r2SCAN+rVV10 gives tetragonal Ba₆Hf₅S₁₆ in I4/mmm a conduction-band effective mass of 0.29 m0.
r2SCAN+rVV10 predicts that tetragonal Cd₂PCl in I4̄2d has a conduction-band effective mass of 0.18 m0.
r2SCAN gives triclinic AgZn₃GaS₅ in P1 a conduction-band effective mass of 0.21 m0.
r2SCAN+rVV10 gives trigonal PdZrTe₂ in P3m1 a conduction-band effective mass of 1.10 m0.
r2SCAN gives rhombohedral GaZr₂(PO₄)₃ in R3̄c a conduction-band effective mass of 4.50 m0.
r2SCAN+rVV10 predicts that C30H22N6 in P-1 has a conduction-band effective mass of 20.00 m0.
r2SCAN predicts that rhombohedral Li₂Tl₂MgF₆ in R3̄m has a conduction-band effective mass of 0.66 m0.
r2SCAN gives monoclinic Ag₂ZrF₆ in P2₁/c a conduction-band effective mass of 0.62 m0.
r2SCAN gives monoclinic AgPdO₂ in C2/m a conduction-band effective mass of 0.50 m0.
r2SCAN gives trigonal Tl₂Zr(PO₄)₂ in P3̄ a conduction-band effective mass of 0.93 m0.
r2SCAN gives tetragonal Ba₂SrIn₂O₆ in I4/mmm a conduction-band effective mass of 0.36 m0.
r2SCAN predicts that Na2GeOSe2 in Cmc21 has a conduction-band effective mass of 0.38 m0.